Computed values

| Formula | Case | Functional | Remark | Result |
|---|---|---|---|---|
| S on Si's site near the interface of SiO2 on Si(001) (model 3) | depth in Si = 3.7 Å, relative to interface 1 | HISS | one site in one model; the same calculation in HSE06 missed its lab check | transition level above valence band of Si (+1/0) 1.02 eV |
| O vacancy near the interface of HfO2/SiO2 on Si(001) (model 2) | a-HfO2, 2.0 Å from interface 3 = 2nd SiO2/HfO2 interface, 3×Hf coordination | r2SCAN meta-GGA | one site in one model; a metastable level in HSE06; a nearby site is lower; a lower state of another sort isn't counted; the same calculation in HSE06 missed its lab check | transition level above valence band of Si (+1/0) 0.46 eV |
| Ti_Si near the Si4O5N2/Si(001) interface | depth in Si = 3.1 Å, relative to interface 1 | r2SCAN meta-GGA | one site in one model | transition level above valence band of Si (0/-1) 0.76 eV |